Q: What does DFT-r2SCAN give for antimony solute at the Σ9 (221)[1-10] coincidence-site-lattice symmetric tilt boundary in bcc molybdenum (one solute atom per 0.89 nm²) (remark: this method missed its lab check)?
A: The segregation energy at the preferred site with respect to the substitutional position in bulk Mo (negative = exothermic) is -1.12 eV.